DFT results

compound & space group & system & method & plasma energy from the DMFT conductivity integrated up to 0.5 eV [eV] \\
\hline
PtMn$_{7}$N$_{2}$ & P4/mmm, no. 123 & - & r²SCAN+DMFT at 600 K with no U on the anions and a fixed double counting, paramagnetic, from the conductivity under 0.5 eV & 3.43 \\
Mn$_{2}$Mg & P6$_{3}$/mmc, no. 194 & double counting: fixed, bands: r2scan, kelvin: 600, wavelength: 5000 & r²SCAN+DMFT at 600 K with a fixed double counting, paramagnetic, from the conductivity under 0.5 eV & 3.82 \\
orthorhombic MnCoSi & Pnma & - & r²SCAN+DMFT at 600 K with a fixed double counting, paramagnetic, from the conductivity under 0.5 eV & 3.38 \\
HfTi5N5 & C2/m & - & r²SCAN+DMFT at 600 K with no U on the anions, paramagnetic, from the conductivity under 0.5 eV & 4.60 \\
Fe$_{8}$Sr$_{8}$O$_{23}$ & I4/mmm, no. 139 & - & PBEsol+DMFT at 600 K with no U on the anions, paramagnetic, from the conductivity under 0.5 eV & 1.57 \\
Cu3Au-type Ni$_{3}$Mn & - & - & r²SCAN+DMFT at 600 K with a fixed double counting, paramagnetic, from the conductivity under 0.5 eV & 4.82 \\
AlTi$_{2}$N MAX phase & - & - & r²SCAN+DMFT at 600 K with no U on the anions, paramagnetic, from the conductivity under 0.5 eV & 4.09 \\
Ga$_{6}$Mn$_{2}$Zr$_{3}$ & Pmmn, no. 59 & - & r²SCAN+DMFT at 600 K with a fixed double counting, paramagnetic, from the conductivity under 0.5 eV & 3.42 \\
Fe$_{3}$MnTa$_{2}$ & P6$_{3}$/mmc, no. 194 & - & r²SCAN+DMFT at 600 K with a fixed double counting, paramagnetic, from the conductivity under 0.5 eV & 4.67 \\
Ti$_{3}$CO$_{2}$ & Fddd, no. 70 & - & r²SCAN+DMFT at 600 K with no U on the anions, paramagnetic, from the conductivity under 0.5 eV & 4.34 \\
MnTbSi & P4/nmm, no. 129 & - & r²SCAN+DMFT at 600 K with a fixed double counting, paramagnetic, from the conductivity under 0.5 eV & 3.35 \\
B2 FeCo & Pm-3m & - & r²SCAN+DMFT at 600 K with a fixed double counting, paramagnetic, from the conductivity under 0.5 eV & 5.19 \\